r2SCAN gives monoclinic Ag₃F₈ [#14] (at 300 K) a 3rd-order/2nd-order force ratio in percent for thermal displacements with classical statistics of 19, a 4ph percentage of the scattering rate of heat-carrying modes of 17 and a 100 × κ_C/(κ_P + κ_C) of 24.

r2SCAN gives rhombohedral ordered Sr₀.₅Ca₀.₅F₂ [#166] (at 300 K) a 3rd-order/2nd-order force ratio in percent for thermal displacements with classical statistics of 21, a 4ph percentage of the scattering rate of heat-carrying modes of 9 and a 100 × κ_C/(κ_P + κ_C) of 7.

r²SCAN+U gives trigonal SrMnP₂O₈ [#147] (at 300 K) a 3rd-order/2nd-order force ratio in percent for thermal displacements with classical statistics of 14, a 4ph percentage of the scattering rate of heat-carrying modes of 17 and a 100 × κ_C/(κ_P + κ_C) of 15.

r2SCAN predicts that RuPSe [P21/c] (at 600 K) has a 3rd-order/2nd-order force ratio in percent for thermal displacements with classical statistics of 16, a 4ph percentage of the scattering rate of heat-carrying modes of 4 and a 100 × κ_C/(κ_P + κ_C) of 1.

r2SCAN gives GeIrS [P21/c] (at 600 K) a 3rd-order/2nd-order force ratio in percent for thermal displacements with classical statistics of 18, a 4ph percentage of the scattering rate of heat-carrying modes of 5 and a 100 × κ_C/(κ_P + κ_C) of 1.

r2SCAN predicts that triclinic CrInLa₃S₇ [#1] (at 300 K) has a 3rd-order/2nd-order force ratio in percent for thermal displacements with classical statistics of 19, a 4ph percentage of the scattering rate of heat-carrying modes of 14 and a 100 × κ_C/(κ_P + κ_C) of 35.

r2SCAN predicts that orthorhombic Rh₂CaO₄ [#62] (at 300 K) has a 3rd-order/2nd-order force ratio in percent for thermal displacements with classical statistics of 13, a 4ph percentage of the scattering rate of heat-carrying modes of 19 and a 100 × κ_C/(κ_P + κ_C) of 3.

r2SCAN gives hexagonal Hf₂N₂Se [#194] (at 300 K) a 3rd-order/2nd-order force ratio in percent for thermal displacements with classical statistics of 13, a 4ph percentage of the scattering rate of heat-carrying modes of 6 and a 100 × κ_C/(κ_P + κ_C) of 1.